Calculated properties

Within r2SCAN, CaFe2O4 (Cmcm, #63) (remark: without scattering by spins) is found to have a lattice thermal conductivity along a at 300 K by the Boltzmann equation in r2SCAN of 4.60 W/(m K), a lattice thermal conductivity along b at 300 K by the Boltzmann equation in r2SCAN of 4.00 W/(m K), a lattice thermal conductivity along c at 300 K by the Boltzmann equation in r2SCAN of 4.16 W/(m K), a mean lattice thermal conductivity with one isotope of each element at 300 K by the Boltzmann equation in r2SCAN of 4.26 W/(m K) and a lattice thermal conductivity in its best direction at 300 K by the Boltzmann equation in r2SCAN of 4.60 W/(m K).

a (11-21)-oriented CaZn5 surface (P6/mmm, #191) was studied in r2SCAN, where its work function equals 3.86 eV.

RbSrNb2O6 (P4/mmm, #123) was studied in r2SCAN, where its root-mean-square Fermi velocity equals 5.82 10⁵ m/s, its plasma frequency along a equals 3.68 eV, its plasma frequency along b equals 3.68 eV and its plasma frequency along c equals 3.61 eV.

Within r2SCAN, scheelite-type CaMoO4 (I4_1/a, #88) is found to have a lattice thermal conductivity in its best direction at 300 K by the Boltzmann equation in r2SCAN of 3.60 W/(m K) and a rise in the lattice thermal conductivity in r2SCAN at 300 K with one isotope of each element of 1.04 %.

Within PBEsol, ordered Zr4.5Ti0.5In (P4/mmm, #123) is found to have a logarithmic mean energy of the phonons that couple of 14.0 meV, a London penetration depth without defects of 85 nm, a coherence length without defects of 54 nm, a spread of the superconducting gap over the Fermi surface of 31 % and a product of λ and the phonons' mean square energy of 177 meV².

Na4Cd3In (P-4m2, #115) was studied in phonons alone in r2SCAN, at 300 K, where its mean free path of electrons at 300 K in r2SCAN, with any correction for spin-orbit coupling equals 8.8 nm and its phonon-limited resistivity at 300 K equals 20.41 μΩ cm.

Cd3TeSe2 (Fdd2, #43) was studied in r2SCAN+rVV10, where its bulk modulus equals 50 GPa.

Within r2SCAN, the (01-12) surface of SrRh12B6 (R-3m) is found to have a surface energy of 2.07 J/m2.

Within r2SCAN, a (1 1 0)-oriented InGa2N3 surface (Cmc2_1, #36) is found to have a surface energy of 1.77 J/m2.

Within r2SCAN, a (1 1 0)-oriented Ba(N3)2 surface (P2_1/m, #11) is found to have a surface energy of 0.28 J/m2.

ScAg2In4 (P4/mmm) was studied in r2SCAN, where its width of the hyperbolic range of photon energy equals 0.00 eV, its chroma C* equals 1, its lightness L* equals 82, its redness a* equals 1, its yellowness b* equals 1 and its least plasma energy over polarisations equals 4.73 eV.

Within phonons alone in r2SCAN, at 300 K, NbSi (Cmcm, #63) is found to have a mean free path of electrons at 300 K in r2SCAN, with any correction for spin-orbit coupling of 4.1 nm and a phonon-limited resistivity at 300 K in r2SCAN, with any correction for spin-orbit coupling of 31.45 μΩ cm.